According to transition-state theory on RPBE//r²SCAN+rVV10, the reaction In-O-H* + ZrCl4 → In-O-ZrCl3* + HCl (next cycle's ligand exchange; following O-H* + InMe3 → O-InMe2* + CH4 and then O-InMe2* + H2O → O-InMe(OH)* + CH4 and then O-InMe(OH)* + H2O → O-In(OH)2* + CH4; the grafted In is bonded to one O and one OH of the surface) on SiO₂(101) (α-cristobalite, 4.9 single silanols/nm²) (1.63 nm² cell) (remark: r2SCAN+rVV10 missed its lab check on barriers; a lower path may exist; the starting surface has a lower form) has a log10 of the rate constant (s⁻¹) for reaction from the adsorbed state at 100 °C of 0.0, a log10 of the rate constant (s⁻¹) for reaction from the adsorbed state at 200 °C of 2.8, a log10 of the rate constant (s⁻¹) for reaction from the adsorbed state at 300 °C of 4.7 and a log10 of the rate constant (s⁻¹) for reaction from the adsorbed state at 400 °C of 6.0.
At the transition-state theory on rev-vdW-DF2//r²SCAN+rVV10 level, the etch step (*Si)GeCl3 → *SiCl + GeCl2(g) (GeCl2 leaving; once the site has reacted with 2 HCl) on Si₀.₅Ge₀.₅(100)-(2×1):Cl (one Cl per dimer atom) (at the Ge that starts bonded to Cl at 2.15, Cl at 2.15, Cl at 2.15 and Si at 2.43 Å, whose 2.15 Å bond breaks, whose 2.43 Å bond breaks, 1.22 nm² cell) (remark: r2SCAN+rVV10 missed its lab check on barriers; includes the strain of a crowded layer; one random arrangement of the alloy) shows a log10(k/s⁻¹) for barrier crossing at 25 °C of 2.2, a log10(k/s⁻¹) for barrier crossing at 250 °C of 6.8 and a log10(k/s⁻¹) for barrier crossing at 600 °C of 9.2.
According to transition-state theory on r²SCAN+rVV10, the etch step (*N)2(*NH)SiF + HF(g) + NH3(g) → (*N)(*NH)SiF2 + *NH + NH3(g) (HF breaking the Si-N back bond (to *N), with NH3 as the proton's relay) on β-Si₃N₄ (0001) slab with 6.0 surface NH₂ and 6.0 surface NH per square nanometer (1.50 nm² cell) (remark: this method missed its lab check on barriers; a higher saddle may lie on the way; the saddle covers only a later part of the step) has a log10 of the rate constant (s⁻¹) from the adsorbed state at 25 °C of -8.9, a log10 of the rate constant (s⁻¹) from the adsorbed state at 250 °C of 0.3 and a log10 of the rate constant (s⁻¹) from the adsorbed state at 600 °C of 5.3.
According to transition-state theory on r²SCAN+rVV10, the reaction SiCl3* + H* → SiCl2* + HCl(g) (elimination from an adsorbed fragment; the group's Cl leaves with the other site's H) at two bonded surface atoms (Ge-SiCl3 and Ge-H) on otherwise H-saturated Ge(110) (1.36 nm² cell) (remark: not checked against measurements; a state with two lone dangling bonds may have a lower, spin-polarized form) has a log10 of the rate constant in s⁻¹ at 300 °C of -8.0, a log10 of the rate constant in s⁻¹ at 400 °C of -4.8 and a log10 of the rate constant in s⁻¹ at 500 °C of -2.5.
According to transition-state theory on ωB97M-V//r²SCAN+rVV10, the reaction O-AlMe2* + N2O → O-AlMe(OMe)* + N2 (oxidant's insertion; following O-H* + AlMe3 → O-AlMe2* + CH4; the grafted Al is bonded to one O and one OH of the surface) on hydroxylated alpha-Al₂O₃ (0001) surface with 15.3 bridging OH groups per square nanometre (1.37 nm² cell) (remark: not checked against measurements) has a log10 of the rate constant in s⁻¹ from the adsorbed state at 300 °C of -4.8 and a log10 of the rate constant in s⁻¹ from the adsorbed state at 400 °C of -2.3.
According to transition-state theory on HSE06-D3(BJ)//r²SCAN+rVV10, the ligand transfer F* + BCl3 → Cl* + BFCl2, which hands Cl to a top Ba atom (originally bonded to 7 F) on BaF₂(111) surface (1.48 nm² cell) (remark: r2SCAN+rVV10 missed its lab check on barriers; a lower path may exist; the products lie above the transition state; the saddle may be that of another motion) has a log10 of the rate constant (s⁻¹) from the adsorbed state at 150 °C of 8.0, a log10 of the rate constant (s⁻¹) from the adsorbed state at 250 °C of 9.0 and a log10 of the rate constant (s⁻¹) from the adsorbed state at 350 °C of 9.7.
According to transition-state theory on rev-vdW-DF2//r²SCAN+rVV10, the reaction SiCl3* → SiCl2* + Cl* (decomposition of an adsorbed fragment; the group's Cl moves to a surface Si atom that is two bonds from its site, and its Si atom bonds to a surface Si atom that is bonded to its site) at two neighbouring rebonded atoms at a step's foot (Si-SiCl3 and Si-Cl) on rebonded SB step model of otherwise clean Si(001)-(2 × 1) (4.73 nm² cell) (remark: r2SCAN+rVV10 missed its lab check on barriers; a bare dimer is flat rather than buckled in some state; its electronic state is in doubt; the steps were kept buckled, though a level form with spins is lower in some methods) has a log10 of the rate constant in s⁻¹ at 400 °C of 8.8, a log10 of the rate constant in s⁻¹ at 600 °C of 9.8, a log10 of the rate constant in s⁻¹ at 800 °C of 10.5 and a log10 of the rate constant in s⁻¹ at 1000 °C of 10.9.
According to transition-state theory on rev-vdW-DF2//r²SCAN+rVV10, the reaction O-H* + SiH2(NEt2)2 → O-SiH2(NEt2)* + HNEt2 (first ligand exchange) on hydroxylated monoclinic HfO2(-111), with 2.3 terminal OH, 2.3 bridging OH and 2.3 H2O per nm² (1.31 nm² cell) (remark: r2SCAN+rVV10 missed its lab check on barriers; a lower path may exist; other bonds change too) has a log10 of the rate constant in s⁻¹ from the adsorbed state at 100 °C of -1.8, a log10 of the rate constant in s⁻¹ from the adsorbed state at 200 °C of 1.2, a log10 of the rate constant in s⁻¹ from the adsorbed state at 300 °C of 3.2 and a log10 of the rate constant in s⁻¹ from the adsorbed state at 400 °C of 4.6.
At the transition-state theory on rev-vdW-DF2//r²SCAN+rVV10 level, the reaction MeOH → OMe* + H* (dissociative adsorption) on GaAs(110) clean surface (1.35 nm² cell) (remark: r2SCAN+rVV10 missed its lab check on barriers) shows a log10 of the rate constant in s⁻¹ from the adsorbed state at 300 °C of 2.0 and a log10 of the rate constant in s⁻¹ from the adsorbed state at 400 °C of 3.6.